According to LDA, wurtzite AlN with Mg on 16.7% of the cation sites and Zr on 16.7% of the cation sites ((0001) film at +3% biaxial strain, one quasi-random Al32Mg8Zr8N48 cell, uniform polarization reversal through the layered hexagonal structure) (remark: the same calculation in r2SCAN+rVV10 missed its lab check; real films switch at far lower fields) has an intrinsic coercive field from the maximum slope of the switching path, forward of 8.4 MV/cm and a backward-switching intrinsic Ec, from the steepest gradient of the energy–polarization path of 7.7 MV/cm.
According to LDA, polar orthorhombic (Pca21) HfO2 with Ba on 3.12% of the cation sites and Ta on 6.25% of the cation sites (stress-free, one quasi-random Hf29Ta2BaO64 cell, uniform polarization reversal with oxygen crossing the cation planes, through Pbcm) (remark: the same calculation in r2SCAN+rVV10 missed its lab check; real films switch at far lower fields) has an intrinsic coercive field from the maximum slope of the switching path, forward of 19.0 MV/cm and a backward-switching intrinsic Ec, from the steepest gradient of the energy–polarization path of 19.0 MV/cm.
At the r2SCAN+rVV10 level, polar orthorhombic HfO2 (space group 29) with cation-site Gd at 6.25% and compensating O vacancies on 1.56% of the O sublattice ((001) thin film, in-plane biaxial strain -2%, one Hf30Gd2O63 quasirandom supercell, homogeneous ferroelectric switching with the path passing through the tetragonal polymorph) (remark: this method missed its lab check; real films switch at far lower fields) shows an intrinsic coercive field from the maximum slope of the switching path, forward of 16.3 MV/cm and a backward-switching intrinsic Ec, from the steepest gradient of the energy–polarization path of 10.1 MV/cm.
At the LDA level, wz-Al0.75Sc0.25N:Mg,Si with 2.08% Mg and 2.08% Si as percentages of all cation sites (stress-free, single Al34Sc12SiMgN48 special quasirandom structure, collective polarization reversal through the hexagonal-BN-like intermediate) (remark: the same calculation in r2SCAN+rVV10 missed its lab check; real films switch at far lower fields) shows an intrinsic coercive field from the maximum slope of the switching path, forward of 13.3 MV/cm and a backward-switching intrinsic Ec, from the steepest gradient of the energy–polarization path of 12.6 MV/cm.
According to PBEsol, Ce-doped polar orthorhombic HfO2 (Pca2₁) with Ce on 12.5% of cation sites (biaxially strained (-2%) (111) film, single Hf28Ce4O64 SQS, coherent polarization reversal by exchange of the polar and nonpolar spacer layers) (remark: the same calculation in r2SCAN+rVV10 missed its lab check; real films switch at far lower fields) has an intrinsic coercive field from the maximum slope of the switching path, forward of 9.2 MV/cm and a backward-switching intrinsic Ec, from the steepest gradient of the energy–polarization path of 7.3 MV/cm.
According to r²SCAN, Ba- and Mo-codoped o-HfO2 (Pca2₁), Ba at 3.12% and Mo at 3.12% of the cation sublattice (σ = 0, one Hf30BaMoO64 SQS supercell, coherent polarization reversal with polar/spacer layer exchange) (remark: the same calculation in r2SCAN+rVV10 missed its lab check; real films switch at far lower fields) has an intrinsic coercive field from the maximum slope of the switching path, forward of 22.9 MV/cm and a backward-switching intrinsic Ec, from the steepest gradient of the energy–polarization path of 8.7 MV/cm.
At the r²SCAN level, wurtzite AlN with O on 6.25% of the anion sites and compensating vacancies on 2.08% of the cation sites ((0001) film at +1% biaxial strain, Al47N45O3 cell, uniform polarization reversal through the layered hexagonal structure) (remark: the same calculation in r2SCAN+rVV10 missed its lab check; real films switch at far lower fields) shows an intrinsic coercive field from the maximum slope of the switching path, forward of 34.6 MV/cm and a backward-switching intrinsic Ec, from the steepest gradient of the energy–polarization path of 34.6 MV/cm.
At the r²SCAN level, polar orthorhombic (Pca21) ZrO2 ((011)-oriented film under -3% epitaxial (biaxial) strain, coherent switching by the shift-across (SA) path through Pbcm) (remark: the same calculation in r2SCAN+rVV10 missed its lab check; real films switch at far lower fields) shows an intrinsic coercive field from the maximum slope of the switching path, forward of 13.8 MV/cm and a backward-switching intrinsic Ec, from the steepest gradient of the energy–polarization path of 13.8 MV/cm.
According to PBEsol, polar orthorhombic (Pca21) HfO2 with Sc on 12.5% of the cation sites and compensating vacancies on 3.12% of the O sites ((001) film at 0% biaxial strain, one quasi-random Hf28Sc4O62 cell, uniform polarization reversal through the tetragonal structure) (remark: the same calculation in r2SCAN+rVV10 missed its lab check; the tetragonal structure is distorted; real films switch at far lower fields) has an intrinsic coercive field from the maximum slope of the switching path, forward of 15.8 MV/cm and a backward-switching intrinsic Ec, from the steepest gradient of the energy–polarization path of 12.2 MV/cm.
At the r2SCAN+rVV10 level, polar orthorhombic HfO2 (space group 29) with cation-site La at 6.25% and compensating O vacancies on 1.56% of the O sublattice ((111) thin film, in-plane biaxial strain +2%, one Hf30La2O63 quasirandom supercell, homogeneous ferroelectric switching with the path passing through the tetragonal polymorph) (remark: this method missed its lab check; the tetragonal structure is distorted; real films switch at far lower fields) shows an intrinsic coercive field from the maximum slope of the switching path, forward of 20.7 MV/cm and a backward-switching intrinsic Ec, from the steepest gradient of the energy–polarization path of 6.5 MV/cm.
According to PBEsol, Ba- and W-codoped o-HfO2 (Pca2₁), Ba at 3.12% and W at 3.12% of the cation sublattice (σ = 0, one Hf30BaWO64 SQS supercell, coherent polarization reversal with polar/spacer layer exchange) (remark: the same calculation in r2SCAN+rVV10 missed its lab check; real films switch at far lower fields) has an intrinsic coercive field from the maximum slope of the switching path, forward of 12.8 MV/cm and a backward-switching intrinsic Ec, from the steepest gradient of the energy–polarization path of 11.3 MV/cm.
At the LDA level, wurtzite-structure Al0.75Sc0.25N with 6.25% anion-site occupancy by oxygen and 2.08% charge-compensating metal-site vacancies (ε = -1% (biaxial), (0001) film, Al35Sc12N45O3 SQS supercell, collective wurtzite-to-wurtzite inversion via the layered-hexagonal geometry) (remark: the same calculation in r2SCAN+rVV10 missed its lab check; real films switch at far lower fields) shows an intrinsic coercive field from the maximum slope of the switching path, forward of 29.8 MV/cm and a backward-switching intrinsic Ec, from the steepest gradient of the energy–polarization path of 28.7 MV/cm.